| compound | space group | case | functional | remark | substitution energy E_sub [eV] |
|---|---|---|---|---|---|
| ordered Hf1.5Zr0.5N | C2/m, monoclinic | F replacing N (F_N) (next to 4 Hf and 2 Zr), substitution level 1/12 | PBEsol | - | 0.58 |
| Al1 Sn3 Sr2 Zn4 | P-4m2, tetragonal | La replacing Sr (La_Sr), substitution level 1/8 | SG4 | doubtful: it includes the strain energy of another functional's geometry | -0.49 |
| fergusonite lanthanum orthoniobate | - | Ru replacing Nb (Ru_Nb), substitution level 1/4 | r2SCAN+D3(BJ) | - | 7.83 |
| As1 La2 O2 P1 Pd2 | P4mm, tetragonal | Si replacing As (Si_As), substitution level 1/4 | HSE06 | - | 0.15 |
| Pd6AgSb | P4/mmm | Li substituting for Ag, 1 in 4 | PET-OMat-S (machine-learned potential) | - | -0.89 |
| Ge2 Hf1 N8 Si3 | C2/m, monoclinic | In replacing Si (In_Si) (6-fold site), substitution level 1/6 | PET-OMat-S (machine-learned potential) | - | 4.21 |
| tantalum disilicide | P3212, trigonal | Lu replacing Ta (Lu_Ta), substitution level 1/9 | mBEEF | doubtful: it includes the strain energy of another functional's geometry | 0.97 |
| NiAs-type IrSb | - | Ru replacing Ir (Ru_Ir), substitution level 1/24 | HSE06 | - | 0.18 |
| Ba4OBr6 | P63mc | Cs substituting for Ba (10-fold site), 1 in 16 | r2SCAN | - | 4.09 |
| Ag1 In3 | Pm-3m, cubic | Sn replacing In (Sn_In) (10-fold site), substitution level 1/18 | r2SCAN | - | 0.23 |
| Ca2 Sr1 Te3 | P-3m1, trigonal | Se replacing Te (Se_Te) (next to 3 Ca and 3 Sr), substitution level 1/12 | PBEsol | - | -0.58 |
| MoP | P3m1 | La substituting for Mo, 1 in 18 | PBEsol | doubtful | 2.65 |
| Ag1 Au1 Ga2 Se4 | I-4, tetragonal | Na replacing Ag (Na_Ag), substitution level 1/5 | PBEsol | - | -1.45 |
| normal spinel magnesium aluminium oxide | - | Pb replacing Mg (Pb_Mg), substitution level 1/8 | r2SCAN | doubtful: two programs disagree under PBEsol | 6.70 |
| Cd4HgS3Te2 | Cm | Bi substituting for Te (next to 2 Cd and 2 Hg), 1 in 6 | optB86b-vdW | doubtful: it includes the strain energy of another functional's geometry | 1.28 |
| ordered Ge0.125Si0.875 | C2/m, monoclinic | Sb replacing Ge (Sb_Ge), substitution level 1/6 | MS1 | doubtful: it includes the strain energy of another functional's geometry | 1.34 |
| MgCd2ZnO4 | C2/m | In substituting for Cd, 1 in 8 | LDA | doubtful: it includes the strain energy of another functional's geometry | -0.39 |
| wurtzstannite copper zinc tin sulphide | - | I replacing S (I_S) (site 3 of 3), substitution level 1/16 | r2SCAN | - | 1.40 |
| Cu2 La2 O5 | Pbam, orthorhombic | W replacing La (W_La), substitution level 1/8 | PBEsol | - | 3.50 |
| B4 Ta2 Ti1 | Immm, orthorhombic | Nb replacing Ta (Nb_Ta), substitution level 1/10 | r2SCAN+SOC | doubtful: it includes the strain energy of another functional's geometry | 0.07 |
| F6 Fr2 Rh1 Tl1 | Fm-3m, cubic | Mg replacing Tl (Mg_Tl), substitution level 1/4 | PBEsol | - | -0.85 |
| In1 La1 Pd1 Pt1 | R3m, rhombohedral | Cd replacing In (Cd_In), substitution level 1/8 | PBEsol | - | 0.39 |
| Ni4 P2 Zr1 | P42/mnm, tetragonal | Hf replacing Zr (Hf_Zr), substitution level 1/4 | r2SCAN | - | 0.33 |
| Bi2 Fe1 Zr6 | P31m, trigonal | Sb replacing Bi (Sb_Bi), substitution level 1/6 | OFR2 | doubtful: it includes the strain energy of another functional's geometry | -0.86 |